* In₂GeTe [I4̄2d, #122], (001)-plane biaxial strain: -1.6%: BLYP calculated energy band gap 0.00 eV